DFT results

r²SCAN run on Ag3Cd2BiO6 in C2/m finished: lattice parameter a = 5.834 Å, b lattice parameter = 10.14 Å, lattice parameter c = 6.687 Å, mass density = 7.523 g/cc, average nearest-neighbor distance = 2.116 Å, β (conventional cell) = 107.8 deg
r²SCAN run on Ni2TiSi2 in I4/mmm, at a pressure of 10 GPa finished: mean density of states in a window of roughly ±0.2 eV centred on EF = 0.692 states/eV per atom
GGA-PBEsol run on Zn4MgSSe4 in R3m, at a pressure of 1.5 GPa finished: lowest optical-branch frequency at the BZ center (negative for an imaginary mode) = 31.47 cm-1, average high-frequency dielectric constant = 6.564, n∞ (orientational average) = 2.562, ne − no = -0.034
G0W0+BSE run on MgSrS2O8 in R-3, lattice parameters set to BaMgS2O8 values finished: exciton binding energy (lowest direct state) = 1.236 eV, n_BSE(589 nm) = 1.627
GGA-PBEsol run on BaLi2Na2P2 in R-3m finished: formation energy = -0.68 eV/atom
evGW@r2SCAN run on 2H-WSe2 in P63/mmc, +1.5% biaxial strain in the (0001) plane finished: calculated bandgap = 1.35 eV; vs observed: unstrained WSe2 (P63/mmc): band gap 1.2 eV (indirect)
GGA-PBEsol run on Al3MgSr in I-4m2 finished: resistivity ρ at 300 K = 15.1 μΩ·cm
PET-MAD-S 1.6 (machine-learned potential) run on PbInSb in P63mc finished: polycrystalline shear modulus in the Voigt-Reuss-Hill approximation = 17.59 GPa, Young's modulus (Voigt–Reuss–Hill average) = 44.94 GPa, C11 = 56.03 GPa, C12 = 25.82 GPa, C13 = 24.19 GPa, C33 = 44.60 GPa
PET-OMAD-S (machine-learned potential) run on BaCa4Te5 in I4/mmm finished: lowest optical-branch frequency at the BZ center (negative for an imaginary mode) = 30.27 cm-1
r²SCAN run on HfMg2O4 in Fd-3m, at a pressure of 8 GPa (remark: without LO-TO splitting) finished: highest Γ-point phonon frequency = 834 cm-1
r2SCAN+D3(BJ) run on AlBAs2 in P-4m2, -1.5% biaxial strain in the (001) plane finished: E(ε) − E(0) = 4.913 meV/atom, average in-plane stress (tensile positive) = -2.994 GPa
PET-OMat-S (machine-learned potential) run on Al2InN3 in I-4m2, at a pressure of 5 GPa finished: κl,avg (300 K) = 96.07 W m-1 K-1, in-plane (⊥ c) lattice thermal conductivity at 300 K = 117.1 W m-1 K-1, κl,avg (300 K, no isotope scattering) = 96.73 W m-1 K-1
PBEsol+SOC run on V2MgCl6 in C2/m (remark: not the ground state) finished: maximum local spin moment = 2.616 μ_B, max. abs. orbital moment on a single atom = 0.033 μ_B
r2SCAN+D3(BJ) run on NaRbGe2H6 in Pm finished: electron effective mass m* = 0.44 mₑ
GGA-PBEsol run on Au4TeSe5 in I4/m finished: mass density = 10.52 g/cc, lattice parameter a = 8.674 Å, lattice parameter c = 5.497 Å, mean Au-site bond distance (CN = 6) = 2.721 Å
PET-OMat-S (machine-learned potential) run on WV3N4 in P3m1 finished: lowest optical-branch frequency at the BZ center (negative for an imaginary mode) = -52.10 cm-1
HSE run on OsRbF6 in R-3m (remark: doubtful) finished: formation energy = -2.31 eV/atom
Stillinger-Weber (force field) run on ZnCd5S4Te2 in Cm finished: bulk elastic modulus = 59 GPa
r2SCAN+SOC run on InGaB2N3Sb in Cm finished: mean density of states in a window of roughly ±0.2 eV centred on EF = 0.164 states/eV per atom
r²SCAN run on CdMgLa2 in P4/mmm finished: mass density = 5.579 g/cc, average nearest-neighbor distance = 3.415 Å, lattice parameter a = 3.963 Å, lattice parameter c = 7.857 Å, mean Mg-site bond distance (CN = 8) = 3.436 Å
r2SCAN+D3(BJ) run on TiW2C2 in Immm finished: mean density of states in a window of roughly ±0.2 eV centred on EF = 0.395 states/eV per atom
MACE-MPA-0 (machine-learned potential) run on SnZr2N in P63/mmc finished: lowest optical-branch frequency at the BZ center (negative for an imaginary mode) = 68.95 cm-1
GAM run on Ta2HgO6 in Imm2 finished: formation energy = -1.85 eV/atom
MS1 run on ZnCdS2 in P-4m2 finished: V/N = 22.6 Å3/atom